(101) surface of α-cristobalite SiO2 with a single-silanol density of 4.9 nm⁻², Hf atom (in Br2HHfS; bonded to S and 2 Br, and to 2 O of the surface) of the adsorbed product of the step O-HfBr3* + H2S → O-HfBr2(SH)* + HBr (earlier: HfBr4 binds at O-H and loses Br as HBr), adsorbate coverage of 0.61 per nm² by PBEsol ΔSCF on r2SCAN+rVV10 geometries (remark: its lab check passed, but had no case like this; its calibration, in a metal, may not carry over; the product may have lower forms; less sure for a transition metal in a compound) → Hf 4f7/2 BE (vs. E_vac of the adsorbate-free surface, one-point calibration to experiment) 22.49 eV